DFT results

* α-Al2O3, Si(Al)-Y(Al), charge 0, spin 1/2, about C3 symmetry, nucleus: Al with 6 O at 1.83 to 2.01 Å, 3.39 Å from the atom with the most spin, mean of 3 alike: PBEsol on HSE06 geometries (remark: this charge is never the stable one; the isotropic part lacks core polarization) isotropic ²⁷Al hyperfine coupling a 9.79 MHz, axial ²⁷Al hyperfine coupling b (A∥ = a + 2b) 0.64 MHz
* AlN, Hf(Al)-Zr(Al), charge -1, spin 1/2, about Cs symmetry, nucleus: Al with 4 N at 1.85 to 1.90 Å, 4.12 Å from the atom with the most spin, mean of 2 alike: HSE06 hybrid DFT (remark: the isotropic part lacks core polarization) isotropic ²⁷Al hyperfine coupling a -4.20 MHz, axial ²⁷Al hyperfine coupling b (A∥ = a + 2b) 1.63 MHz